Calculated properties

Mg5Rh6Sn (Cmmm), (010) surface, 6.6 Å film by vdW-DF-cx (remark: doubtful) => N(E) within ~0.2 eV of EF 0.767 states/eV per atom
MoRu (C2) by PBEsol => N(E) within ~0.2 eV of EF 0.961 states/eV per atom
NbMo2Al8, (100) film, about 14 Å thick (on the ordered crystal's own axes) by HISS => N(E) within ~0.2 eV of EF 0.158 states/eV per atom
Cu3In2 (P-3m1), (0001) surface, 5.4 Å film by HSE06 (remark: doubtful) => N(E) within ~0.2 eV of EF 0.382 states/eV per atom
Cu5Al, slab model of the (10-10) surface, about 8 Å thick ({11-20} on the underlying hexagonal axes), with Ru for the outermost Cu by HSE06 => N(E) within ~0.2 eV of EF 0.386 states/eV per atom
CaMgCu (P-62m), (10-10) surface, 19.5 Å film by vdW-DF3-opt1 (remark: doubtful) => N(E) within ~0.2 eV of EF 0.590 states/eV per atom
Zr2TaSi2 (P4/mbm), (100) surface, 13.7 Å film by TM => N(E) within ~0.2 eV of EF 0.789 states/eV per atom
Fe4CoSi (P4/mmm) by r2SCAN => N(E) within ~0.2 eV of EF 0.527 states/eV per atom, DOS spin polarization near EF -37.19 %, largest local spin magnetic moment μ_spin 2.982 Bohr magnetons